Calculated properties

TlNaN in #12; r²SCAN; ρλ product along the least favorable axis: 40.0 ×10⁻¹⁶ Ω m²
YAuZn2Al in Imm2; r²SCAN; ρλ product along the least favorable axis: 13.8 ×10⁻¹⁶ Ω m²
Au6Pd2Ti in #12; r²SCAN; ρλ product along the least favorable axis: 18.1 ×10⁻¹⁶ Ω m²
Al2Ni4TiHf in #187; r²SCAN; ρλ product along the least favorable axis: 15.9 ×10⁻¹⁶ Ω m²
Hg2U in #191; r²SCAN; ρλ product along the least favorable axis: 37.5 ×10⁻¹⁶ Ω m²
PtNbTi2 in #40; r²SCAN; ρλ product along the least favorable axis: 19.1 ×10⁻¹⁶ Ω m²
SrMgGa2Al in I-4m2; r²SCAN; ρλ product along the least favorable axis: 37.1 ×10⁻¹⁶ Ω m²
Pd6Ca5P6 in #51; r²SCAN; ρλ product along the least favorable axis: 59.5 ×10⁻¹⁶ Ω m²